Crystal & Symmetry & System & Functional & Remark & Result \\
\hline
MgGeO3 & P4mm & - & SevenNet-l3i5+D3(BJ) (machine-learned potential) & - & elastic modulus C$_{11}$ 199.9 GPa; elastic modulus C$_{12}$ 118.9 GPa; elastic modulus C$_{13}$ 42.58 GPa; elastic modulus C$_{33}$ 155.6 GPa; elastic modulus C$_{44}$ -894.0 GPa \\
NaCd$_4$Bi$_3$ & P4/mmm & - & MACE-MPA-0 (machine-learned potential) & - & elastic modulus C$_{11}$ 38.39 GPa; elastic modulus C$_{12}$ 17.69 GPa; elastic modulus C$_{13}$ 30.05 GPa; elastic modulus C$_{33}$ 55.47 GPa; elastic modulus C$_{44}$ -3.33 GPa \\
BaSrSn2Br12 & R-3m & - & SevenNet-0 (machine-learned potential) & doubtful: it relaxed to a cell whose proportions differ from the given one's by over 8% & elastic modulus C$_{11}$ 2.70 GPa; elastic modulus C$_{12}$ 1.00 GPa; elastic modulus C$_{13}$ 1.60 GPa; elastic modulus C$_{33}$ 32.35 GPa; elastic modulus C$_{44}$ 0.94 GPa \\
Rb$_2$TaBr$_6$ & Fm$\bar{3}$m & on the lattice of Cs2TaBr6 & HSE06 & doubtful: the result may have an error that comes from the set-up or the analysis & elastic modulus C$_{11}$ -5.87 GPa; elastic modulus C$_{12}$ -16.43 GPa \\
Ba$_5$SrLa$_2$Sn$_8$ & I4/mmm & - & PET-MAD-S 1.6 (machine-learned potential) & - & elastic modulus C$_{11}$ 77.00 GPa; elastic modulus C$_{12}$ 19.89 GPa; elastic modulus C$_{13}$ 16.79 GPa; elastic modulus C$_{33}$ 57.07 GPa; elastic modulus C$_{44}$ 13.46 GPa \\
GeSe$_2$ & P3$_1$21 & - & WC & doubtful: the cell is unstable against strain in DFT & elastic modulus C$_{11}$ 21.30 GPa; elastic modulus C$_{12}$ 28.52 GPa; elastic modulus C$_{13}$ 8.61 GPa; elastic modulus C$_{33}$ 91.00 GPa; elastic modulus C$_{44}$ 13.93 GPa \\
ZrCu$_4$Ga & F$\bar{4}$3m & - & PET-OMat-S (machine-learned potential) & - & elastic modulus C$_{11}$ 124.8 GPa; elastic modulus C$_{12}$ 127.5 GPa; elastic modulus C$_{44}$ 47.86 GPa \\
FeTi2Ga2 & P4/mbm & - & SevenNet-0 (machine-learned potential) & - & elastic modulus C$_{11}$ 8.14 GPa; elastic modulus C$_{12}$ 207.9 GPa; elastic modulus C$_{13}$ 95.00 GPa; elastic modulus C$_{33}$ 160.4 GPa; elastic modulus C$_{44}$ 70.29 GPa \\
CaP$_2$GeO$_6$ & R$\bar{3}$ & - & MACE-MPA-0 (machine-learned potential) & doubtful: it relaxed to a cell whose proportions differ from the given one's by over 8% & elastic modulus C$_{11}$ 111.7 GPa; elastic modulus C$_{12}$ 49.21 GPa; elastic modulus C$_{13}$ 43.43 GPa; elastic modulus C$_{33}$ 71.71 GPa; elastic modulus C$_{44}$ -6.56 GPa \\
NaClF & I4/mmm & - & BEEF-vdW & doubtful: the cell is unstable against strain in DFT & elastic modulus C$_{11}$ 63.91 GPa; elastic modulus C$_{12}$ 5.80 GPa; elastic modulus C$_{13}$ 7.05 GPa; elastic modulus C$_{33}$ 45.45 GPa; elastic modulus C$_{44}$ -2.13 GPa \\
Ba$_6$SnO$_8$ & Fm$\bar{3}$m & - & r²SCAN & doubtful: two programs disagree under PBEsol & elastic modulus C$_{11}$ 135.7 GPa \\
LaN$_2$ & Fm$\bar{3}$m & - & HSE06 & doubtful: the cell is unstable against strain in DFT & elastic modulus C$_{11}$ -193.7 GPa; elastic modulus C$_{12}$ 254.3 GPa; elastic modulus C$_{44}$ 43.11 GPa \\
CoCu & Pm$\bar{3}$m & - & PET-OMat-S (machine-learned potential) & - & elastic modulus C$_{11}$ 148.0 GPa; elastic modulus C$_{12}$ 173.9 GPa; elastic modulus C$_{44}$ 138.0 GPa \\
LaPb & Pm-3m & - & MACE-MPA-0 (machine-learned potential) & doubtful: the cell is unstable against strain in DFT & elastic modulus C$_{11}$ 6.29 GPa; elastic modulus C$_{12}$ 43.18 GPa; elastic modulus C$_{44}$ -0.38 GPa \\
LaGaH6 & R-3m & - & r²SCAN & - & elastic modulus C$_{11}$ 148.5 GPa; elastic modulus C$_{12}$ 34.04 GPa; elastic modulus C$_{13}$ 27.98 GPa; elastic modulus C$_{33}$ 95.63 GPa; elastic modulus C$_{44}$ 1.53 GPa \\
PbRhF$_6$ & R$\bar{3}$m & - & SevenNet-0 (machine-learned potential) & - & elastic modulus C$_{11}$ 65.59 GPa; elastic modulus C$_{12}$ 62.07 GPa; elastic modulus C$_{13}$ 37.80 GPa; elastic modulus C$_{33}$ 92.80 GPa; elastic modulus C$_{44}$ 3.89 GPa \\